Calculated properties

With HSE06-D3(BJ) on r²SCAN+rVV10 geometries, we obtain for single-layer InSe stacked on polar single-layer Ga2Te3 with the α-In2Se3 structure (1×1 on 1×1 supercell, polar layer strained to match, on reversing its polarization from pointing away from InSe to pointing toward it) (remark: not checked against measurements) a change in energy of 1.21 meV/Å² and a change in the electrostatic potential step (vacuum above minus below) of 1.855 V.
Calculations on single-layer ZrSe2 stacked on polar single-layer In2S3 with the α-In2Se3 structure (1×1 on 1×1 supercell, polar layer strained to match, on reversing its polarization from pointing away from ZrSe2 to pointing toward it) with rev-vdW-DF2 (remark: not checked against measurements; rough, as the gap is nearly or fully closed) yield a change in energy of 0.90 meV/Å², a change in the valence band offset (ZrSe2's edge minus the polar layer's) of -1.403 eV and a change in the mean electrostatic potential at ZrSe2's atoms relative to the polar layer's of 1.359 V.
With HSE06-D3(BJ) on r²SCAN+rVV10 geometries, we obtain for monolayer ZrSe2 on a polar monolayer of α-In2Se3-type Ga2Se3 (1×1 on 1×1 cells, the polar layer strained to fit, as the polar layer's dipole switches from away from ZrSe2 to toward it) (remark: not checked against measurements) a change in energy of 1.24 meV/Å².
Calculations on single-layer SnSe2 stacked on polar single-layer Ga2Se3 with the α-In2Se3 structure (1×1 on 1×1 supercell, polar layer strained to match, on reversing its polarization from pointing away from SnSe2 to pointing toward it) with r²SCAN+rVV10 (remark: not checked against measurements; rough, as the gap is nearly or fully closed) yield a change in energy of 0.81 meV/Å², a change in the valence band offset (SnSe2's edge minus the polar layer's) of -1.208 eV, a change in the conduction band offset (SnSe2's edge minus the polar layer's) of -1.333 eV and a change in the mean electrostatic potential at SnSe2's atoms relative to the polar layer's of 1.165 V.
Calculations on single-layer GaS on top of polar single-layer α-In2Se3 (2×2 on √3×√3 cells, rotated by 30°, the polar layer strained to fit, as the polar layer's dipole switches from away from GaS to toward it) with optB86b-vdW (remark: not checked against measurements) yield a change in energy of 0.57 meV/Å², a change in the electrostatic potential step (vacuum above minus below) of 2.158 V and a change in the mean electrostatic potential at GaS's atoms relative to the polar layer's of 1.041 V.
With HSE06-D3(BJ) on r²SCAN+rVV10 geometries, we obtain for monolayer WS2 on a polar monolayer of CuGaP2Se6 (2×2 on 1×1 cells, the polar layer strained to fit, as the polar layer's dipole switches from away from WS2 to toward it) (remark: not checked against measurements; probably too large, from the D3 term) a change in energy of -3.93 meV/Å².